Simulation summary

bare RuAl(110) surface, Cl atom (bonded to Si, and to Ru of the surface) of intact adsorbed SiMe3Cl, adsorbed at a surface density of 1.00 × 10¹⁴ per cm² | r2SCAN ΔSCF on r2SCAN+rVV10 geometries (remark: its lab check passed, but had no case like this; at best metastable, as a reacted form is lower) | core-level Cl 2p3/2 binding energy (from the Fermi level, calibrated to one measured line): 199.92 eV